Computed values

Sn5PbS2Se4 (space group C2/m) | DFT-LDA | theoretical bandgap energy: 0.00 eV
Mg3HgZn4S8 (space group P3m1) | GGA-PBEsol | volume per atom: 21.2 Å³ per atom
cubic ZnO₂, -1.5% (001) biaxial strain | AM05 | strain energy: 3.917 meV/atom | mean biaxial stress (tension positive): -4.150 GPa
Ba₄CaTe₅ (space group R3̄m, No. 166) | GGA-PBEsol | average electron effective mass: 0.35 m_e
CsIF2 (space group P63/mmc) | GGA-PBEsol | mean electronic dielectric constant ε∞: 2.417 | directionally averaged long-wavelength refractive index: 1.555 | optical anisotropy Δn (ne − no): 0.121
C₉Si (space group R3m, No. 160) | GGA-PBEsol | volume per atom: 6.5 Å³ per atom
Ba₂Ag₂Bi₂SeS₅ (space group Pm, No. 6) | GGA-PBEsol | Hill-averaged shear modulus GH: 23.08 GPa | polycrystalline Young's modulus (Hill): 59.14 GPa | highest Γ-point phonon frequency of the simulation cell: 251.0 1/cm | E_mix (ref. BaAgBiSe₃ and BaAgBiS₃, both P21/m): 3.317 meV/atom | ν (Hill average): 0.281 | polycrystalline P-wave velocity: 3.506 km/s
NbIr₅Al₄ (space group P4/mmm, No. 123) | HSE06 hybrid DFT | volume per atom: 13.8 Å³ per atom
Mg₂NBr (space group R3̄m, No. 166) | sX-LDA | theoretical min. direct gap: 2.828 eV
SrMgAg2Zn2 (space group P-3m1) | r2SCAN+rVV10 | ΔHf: -0.21 eV atom⁻¹
MoIr5 (space group Cmmm), at 12 GPa | PBEsol+DMFT | largest screened d-shell local moment in the paramagnetic phase: 0.094 μ_B | maximum short-time (τ = 0) d-shell moment: 1.743 μ_B | QP mass enhancement: 1.024
Pd₂CuSn₂ (space group P3̄m1, No. 164), same cell size and shape as Pd₂AgSn₂ | HISS+SOC | DOS within ~0.2 eV of EF: 0.239 states/eV per atom
NdHI₂ (space group P6₃/mmc, No. 194), sheared by +2.25% between the [112̄0] and [0001] axes | HSE06+D3(BJ) | highest spin moment of any atom: 2.845 μ_B
Ir2CoCuAl4 (space group C222) | r2SCAN meta-GGA | volume per atom: 13.3 Å³ per atom
Sr₄InGa₅Si₂ (space group Imm2, No. 44), same cell size and shape as Ba₄InGa₅Si₂ | HSE12s | theoretical bandgap energy: 0.00 eV
SrAs₂O₆ (space group P3̄1m, No. 162) | GGA-PBEsol | static εr: 10.3
TiAgB (space group Cmcm) | GGA-PBEsol | DOS within ~0.2 eV of EF: 0.403 states/eV per atom
K₂BaSnI₆ (space group R3, No. 146), under uniaxial strain of -0.8% in the [112̄0] direction | MACE-MPA-0 (machine-learned potential) (remark: without LO-TO splitting) | maximum zone-center phonon frequency (no LO-TO splitting): 103 1/cm
VAlO₂ (space group R3̄m, No. 166) | r2SCAN meta-GGA (remark: doubtful: the cells may be in different spin or electronic states, so their differences needn't come from the stated change) | lowest zone-centre optic mode frequency (negative when imaginary): 181.7 1/cm
CaSn₂ (space group P3̄m1, No. 164) | GGA-PBEsol | length of lattice vector a: 4.474 angstrom | lattice parameter c: 5.079 angstrom | density: 5.233 g cm⁻³ | ⟨dNN⟩: 2.993 angstrom | average distance from Ca to its 6 nearest neighbors: 3.203 angstrom
GaP (space group P6̄m2, No. 187) | RPA@r2SCAN | relative energy vs. the sphalerite-type polymorph: 664.1 meV/atom
CsRbBr2 (space group R-3m) | GGA-PBEsol | static εr: 5.6
Al₂B₄N₃P₃ (space group C222, No. 21) | CAM-B3LYP | theoretical min. direct gap: 4.339 eV
TiMn₇Ge₄ (space group C2/m, No. 12) | PBEsol+DMFT | largest screened d-shell local moment in the paramagnetic phase: 2.569 μ_B | maximum short-time (τ = 0) d-shell moment: 2.975 μ_B